DFT results

formula & space group & system & functional & remark & result \\
\hline
TiN & Fm-3m & cleavage on the (311) plane, cut between atomic planes 0.64 Å apart, with N outermost on one side and Ti on the other & r2SCAN & r2SCAN probably overstates the clean faces' magnetism & traction at a rigid opening displacement of 0.15 Å 26.3 GPa; traction at a rigid opening displacement of 0.3 Å 39.3 GPa; traction at a rigid opening displacement of 0.45 Å 44.2 GPa; traction at a rigid opening displacement of 0.52 Å 44.7 GPa; traction at a rigid opening displacement of 0.6 Å 44.2 GPa; traction at a rigid opening displacement of 0.8 Å 40.3 GPa \\
gas-phase dissociative ionization e⁻ + GaHMe → GaMe + H⁺ + 2 e⁻ & - & - & CCSD(T)//ωB97X-D3(BJ) & not checked against measurements & thermochemical threshold E_th(0 K) 15.16 eV \\
sublimation 1/2 Cu2(C10H19N2)2(s) → CuC10H19N2(g) (C10H19N2 has SMILES CC(C)(C)N=C1CCC(C)(C)[N-]1) & - & molecular solid, P21/c, 2 f.u. per primitive cell & r²SCAN-D4//rev-vdW-DF2 & the same calculation in rev-vdW-DF2 missed its lab check on differences between like compounds & energy of sublimation in the static-lattice approximation 322.6 kJ/mol; heat of sublimation at 298 K 315.9 kJ/mol \\
the gas-phase oxidative addition PtCl2(CO)2 + N2H4 → Pt(NH2)2Cl2(CO)2 & - & - & ωB97X-D3(BJ) & - & nitrogen–nitrogen distance for the ruptured bond in the reaction product 2.90 Å; residual Mayer bond order of the cleaved N-N bond in the product 0.00; r(Pt–N) for the bond formed in the product 2.00 Å; Mayer bond order of the new Pt-N bond in the product 0.98; q(Pt) (Hirshfeld, product) 0.55 e \\
β-Si3N4(0001) with OH and NH coverages of 6.0 and 6.0 nm⁻² & - & etch step (*N)2(*NH)Si(OH) + HF(g) → (*N)(*NH)SiF(OH) + *NH (HF breaking the Si-N back bond (to *N), with a neighbouring group of the surface as the proton's relay), cell area 1.50 nm² & r²SCAN+rVV10 & this method missed its lab check on barriers; the surface is metastable, as it has a lower form & barrier height ΔE‡ above the adsorbed pre-reaction complex 1.39 eV; ΔE‡ measured from the separated reactants 0.80 eV; activation energy E_a of the reverse reaction from an intermediate 0.91 eV; effective barrier (largest energy rise from an earlier to a later state along the pathway) 1.39 eV \\
intermediate in the aqueous cleavage of the Si-H bond of Si(SiH3)3-H (a cluster model of silicon) by water (helped by ethylenediamine) & - & 3 further explicit waters, etchant at 1 mol/L, associative path; at this point: adduct & B3LYP-D4/C-PCM & - & Si–H(leaving group) distance 1.497 Å; Si–O distance to the incoming group 1.846 Å; bond angle between the newly attached and departing groups 92 degrees \\
splitting of adsorbed H2 into 2 adsorbed hydrogen atoms on the iridium (111) surface carrying 5.8 CO species per square nanometer & - & supercell area of 1.03 nm² & harmonic transition-state theory on r²SCAN+rVV10//rev-vdW-DF2 & the same calculation in rev-vdW-DF2 missed its lab check on clean surfaces' barriers; the saddle is mainly another motion than the bond's breaking & log10 k_f(200 °C) in s⁻¹ 11.4; log10 k_f(300 °C) in s⁻¹ 11.5; log10 k_f(400 °C) in s⁻¹ 11.6; log10 of the reverse rate constant in s⁻¹ at 300 °C, per site at unit coverages 5.7; log10 of the unblocked reaction probability per gas-surface encounter at 300 °C (no blocking by the layer) -0.6 \\
wurtzite Al0.83Sc0.17N with charge-compensating vacancies on 2.08% of cation sites and 2.08% of N sites & - & fully relaxed, single Al39Sc8N47 SQS & r²SCAN+rVV10 & - & cell volume normalised by the number of cation sites 21.95 Å³; c-to-a ratio 1.568; internal parameter u averaged over the cell 0.3944 \\
pair of neutral Fe and Co atoms in vacuum & - & lowest state identified, spin-unrestricted SCF & scalar-relativistic r²SCAN & - & expectation value of the S² operator with the atoms 0.6 Å apart 8.75; expectation value of the S² operator with the atoms 0.7 Å apart 3.77; expectation value of the S² operator with the atoms 0.8 Å apart 1.22; expectation value of the S² operator with the atoms 0.9 Å apart 0.86; expectation value of the S² operator with the atoms 1 Å apart 0.76; expectation value of the S² operator with the atoms 1.1 Å apart 0.76 \\
C & Fd-3m & B on C's site next to B on C's site, in its lowest form at each charge & HSE06 & the pair may not be bound & minimum eigenvalue of the elastic dipole tensor P(q = -2), electron chemical potential at the VBM (positive for a defect that expands the host) 11.1 eV; middle of the three eigenvalues of the elastic dipole P, charge state q = -2, Fermi level pinned at the VBM, P > 0 for expansion 11.1 eV; largest principal value of the elastic dipole tensor in charge state -2 with the Fermi level at the VBM (positive for lattice expansion) 11.4 eV \\
the gas-phase dissociative ionization e⁻ + borazine → H5B3N3 (SMILES [B]1NBNBN1) + H⁺ + 2 e⁻ & - & - & CCSD(T)//ωB97X-D3(BJ) & not checked against measurements & thermochemical threshold E_th(0 K) 18.20 eV \\
Al3Zr & I4/mmm & Zr vacancy, D023 structure & PBEsol + defect scattering theory & not checked against measurements & direction-averaged residual resistivity per atomic percent in the dilute limit 44.8 μΩ cm per at.% \\
BaAg2Ge2 & I4/mmm & r²SCAN geometry & r2SCAN & - & product of bulk resistivity and electron mean free path for current along a, with constant mean free path 18.3 ×10⁻¹⁶ Ω m²; ρ₀λ product along c (constant mean free path approximation) 11.5 ×10⁻¹⁶ Ω m²; constant-mean-free-path ρλ (harmonic mean over the three principal axes) 15.3 ×10⁻¹⁶ Ω m² \\
polar orthorhombic (Pca21) Hf0.5Zr0.5O2 with La on 3.12% of the cation sites, Al on 3.12% of the cation sites and compensating vacancies on 1.56% of the O sites & - & stress-free, one quasi-random Hf15Zr15LaAlO63 cell, single domain, axis 1 the long one and 3 along the polarization as counted from fluorite & r²SCAN+rVV10 & - & frozen-ion piezoelectric stress coefficient e33 0.55 C/m²; ionic contribution to the piezoelectric coefficient e33 -2.23 C/m²; frozen-ion elastic constant C33 421 GPa \\
thermal ALD of RuSi using RuH2(PF3)4 followed by Si2H6 on Ru/Si-terminated CsCl-type RuSi(110) & - & doses: 10 Pa for 2 s then 100 Pa for 10 s, with 5 s purges & a mean-field microkinetic model on r²SCAN+rVV10//rev-vdW-DF2 (worse than guessing on published processes) & this model missed its lab check; growth from the precursor alone may be false; unlimited, CVD-like growth from an endless supply of gas, off the film's composition; the precursor alone deposits more if its residues can form a compound & net Ru atom uptake per ALD cycle at 400 °C 2.4 atoms/nm²; net Si atom uptake per ALD cycle at 400 °C 3.6 atoms/nm² \\
P42/nmc-phase Hf0.5Zr0.5O2 whose cation sites are 3.12% Sr and whose O sites are 1.56% vacant, the vacancies compensating the dopant & - & ε_xx = ε_yy = -1% referred to the polar phase's (111) plane, this phase's own lowest-energy orientation, one SQS realization, Zr16Hf15SrO63 & r²SCAN+rVV10 & not checked against measurements; the tetragonal cell is distorted, and is tetragonal only on average & direction-averaged optical permittivity 4.86 \\